Simulation summary

crystal; case; method; remark; result
H/Si(001)-(2×1) with rebonded SB-type steps; "reaction BH3(g) + H* → BH2* + H2(g) (exchange with a surface group; the two bonds swap partners) at a surface Si atom that is rebonded to a step, lateral cell area of 4.73 nm²"; RPBE//r²SCAN+rVV10; not checked against measurements; adsorption energy before reaction (negative if bound) -0.49 eV
a-SiO2 with 4.1 F/nm²; ligand transfer F* + Hhfac → hfac* + HF, which hands hfac to a top Si atom (originally bonded to 3 O and 1 F), A = 1.45 nm² per surface cell; RPBE//r²SCAN+rVV10; "not checked against measurements; one patch of a glass that a learned potential made"; "adsorption energy before reaction (negative if bound) 0.33 eV; reaction energy from the separated reactants to the separated products 1.47 eV; reaction energy with products still adsorbed, relative to the separated reactants 1.43 eV; E_des of the gaseous product 0.04 eV"